Formula; Space group; Method; Result
monoclinic C₁₃H₁₈N₂OS; Cc, #9; r2SCAN+rVV10; "electron occupation of the 2p subshell per carbon atom 2.8; normalized first moment of the occupied C 2p projected density of states about the VBM -5.47 eV; electron occupation of the 1s subshell per hydrogen atom 0.7; normalized first moment of the occupied H 1s projected density of states about the VBM -5.83 eV; electron occupation of the 2p subshell per oxygen atom 4.2; normalized first moment of the occupied O 2p projected density of states about the VBM -5.00 eV"
orthorhombic YScIn₂; Pmmm, #47; r²SCAN; "electron occupation of the 5p subshell per indium atom 2.3; occupied In 5p band center relative to the Fermi level -2.40 eV"